DFT results

* Hg<sub>3</sub>SiS<sub>2</sub>F<sub>6</sub> (P-3m1): the Bethe-Salpeter equation (on r²SCAN's bands) exciton singlet–triplet splitting 308.5 meV, E<sub>b</sub>^BSE (lowest singlet exciton) 0.575 eV
* SbNS<sub>2</sub>F<sub>6</sub> (C2/m): the Bethe-Salpeter equation (on r²SCAN's bands) exciton singlet–triplet splitting 916.2 meV, E<sub>b</sub>^BSE (lowest singlet exciton) 3.567 eV, splitting between the lowest singlet and the lowest bright exciton 2718 meV